First-principles data

With vdW-DF-cx, we obtain for Hf₂Co₂Zn [#71] a formation energy of -0.40 eV per atom.

Calculations on Au₂HgSiSSe₃ [#8] with r2SCAN-L yield a hole mass (harmonic mean over directions) of 0.508 m_e and a median energy of the optical transitions of 4.104 eV.

With r²SCAN, we obtain for PbCdSn₂Se₄ [#2] an energy relative to the P2/m order of -7.548 meV/atom.

With r2SCAN+SOC, we obtain for UCoGa₅ [#123] (+1% uniaxial strain along [001]) a calculated band gap of 0.00 eV. Experiment gives unstrained UCoGa5 (P4/mmm) a band gap of 0 eV (a metal, no gap).

Calculations on C₁₀H₈N₂S₂ [#14] with LC-ωPBE yield a calculated smallest direct gap of 8.873 eV.

Calculations on Cu₇Pb [#139] with RPA@PBEsol (remark: doubtful: it includes the strain energy of another functional's geometry) yield a formation energy of 0.11 eV per atom.

Calculations on Ba₃Mg₂Cu₂As₄ [#164] with SevenNet-l3i5 (machine-learned potential) yield a formation energy of -0.86 eV per atom.

With LDA, we obtain for Mn₃ZnGe₂ [#191] a density of states within about 0.2 eV of the Fermi level of 1.080 states/eV per atom and a largest spin moment on one atom of 0.000 μB.